First-principles data

Q: What does r2SCAN+rVV10 give for BCl3 adsorbed on bare InAs(110) (coverage 0.64 per nm², intact)?
A: The shortest bond length between an B atom of the adsorbate and an As atom of the surface is 2.13 angstrom and the largest change in boron-chlorine bond length on adsorption is 0.156 angstrom.